First-principles data

* film of TaN(11-20) [P-6m2] on orthorhombic Ca3VN3(010): r2SCAN+rVV10 with HSE06 band edges (remark: this method failed a lab check: a barrier's change between two metals on one substrate) n-SBH 0.39 eV, p-SBH 1.51 eV
* film of Ta(110) on Ti-terminated tetragonal perovskite-structured PbTiO3(100): r2SCAN+rVV10 with HSE06 band edges n-SBH 0.14 eV